Calculated properties

A $\mathrm{Re_{Al}}$ center in AlN (aluminum nitride) (charge +4, atom: Al with 4 N at 1.85 to 2.07 Å, 3.2 Å from the defect) was studied in PBEsol ΔSCF on r2SCAN geometries (remark: such values missed their lab check, which had only other elements), where its Al 2p binding energy shift with respect to the pristine bulk equals 2.11 eV.
Within PBEsol ΔSCF on r2SCAN+rVV10 geometries, a Ga atom (bonded to 3 C, and to 3 W of the surface) of intact adsorbed GaEt3 on bare W(110) (coverage 0.88 per nm²) (remark: not checked against measurements; at best metastable, as a reacted form is lower) is found to have a ΔBE(Ga 2p3/2) + Φ(adsorbate-free surface), relative to Ga coordinated to 3 C in gaseous GaEt3 of -1.81 eV.
Within HSE06 on r2SCAN geometries, N-site-doped AlN (P63mc, [S]/([S]+[N]) = 6.25%, N_S = 3.0×10²¹ cm⁻³) (periodic array of neutral dopants, at the undoped r2SCAN lattice, no spin-orbit coupling) (remark: not checked against measurements) is found to have a mean energy of the majority-spin S p level in the valence band (above the valence band edge) of -0.05 eV, a bottom of the majority-spin S p level in the valence band (above the valence band edge) of -0.11 eV, a top of the majority-spin S p level in the valence band (above the valence band edge) of 0.090 eV, a filling of the majority-spin S p level in the valence band of 100 % and a share on S of the majority-spin S p level in the valence band of 29 %.
Within HSE, the $\mathrm{F_{O}}$-$\mathrm{Sc_{Mg}}$ associate in MgO (magnesium oxide) (in its lowest form at each charge) (remark: the spin is unsure; the supercell may bias an open shell's anisotropy; not checked against measurements) is found to have a CTL (+1/0) referenced to the valence band edge, cell volume changed hydrostatically by -1.5% of 6.469 eV, a CTL (+1/0) referenced to the valence band edge, cell volume changed hydrostatically by +1.5% of 6.309 eV, an ε(+1/0) − E$_{VBM}$ at -2% (001) biaxial strain, lowest-energy orientation of 6.474 eV, an ε(+1/0) − E$_{VBM}$ at +2% (001) biaxial strain, lowest-energy orientation of 6.149 eV, a Fermi level above E$_V$ at which the stable charge state changes between +1 and 0, for the lowest-energy defect orientation at -1% strain under uniaxial stress along [110] of 6.364 eV and a Fermi level above E$_V$ at which the stable charge state changes between +1 and 0, for the lowest-energy defect orientation at +1% strain under uniaxial stress along [110] of 6.273 eV.
Within HSE06 at r2SCAN's lattice, the $\mathrm{B_{Ga}}$-$\mathrm{Ca_{Ga}}$ associate in GaN (gallium nitride) (charge 0, Cs symmetry, local vibrational mode: the highest of 9, mainly a stretch of N-B) is found to have a harmonic vibrational frequency of 1146 cm^-1.
The $\mathrm{Ti_{Hf}}$-$\mathrm{F_{i}}$ associate in m-hafnium oxide (charge -1, atom: Ti with 7 O at 1.86 to 2.49 Å, part of the defect) was studied in PBEsol ΔSCF on r2SCAN geometries (remark: such values missed their lab check, which had only other elements), where its Ti 2p BE shift referenced to the titanium-on-hafnium defect with charge 0 equals -0.31 eV.
A Cl atom (in AlCl2; bonded to Al) of the adsorbed product of the step AlCl3 → AlCl2* + Cl* on pristine Al(111) (coverage 0.91 per nm²) was studied in RPBE ΔSCF on r2SCAN+rVV10 geometries (remark: its lab check passed, but had no case like this; the product may have lower forms), where its Cl 2p3/2 binding energy (referenced to the Fermi level, calibrated to one measured line) equals 198.86 eV.
Within DD-RSH-CAM, a $\mathrm{Au_{Mg}}$ center in ordered Mg$_{0.75}$Cd$_{0.25}$Te in P-43m (an ordered alloy) (remark: this method missed its lab check on levels) is found to have an emission FWHM at room temperature for electron capture in charge state 0 of 0.28 eV.